First-principles data

Crystal, Space group, System, Method, Remark, "Change in fault energy per 1% of sites, estimated for a dilute random solid solution [mJ/m²]"
Ag, Fm-3m, As on Ag's site at the intrinsic stacking fault on (111), r2SCAN (VASP), this method missed its lab check, -2.9